crystal	symmetry	case	method	calculated minimum direct energy gap [eV]
orthorhombic Li2HOI(001) slab	No. 62	d_slab = 6.6 Å	r2SCAN	4.585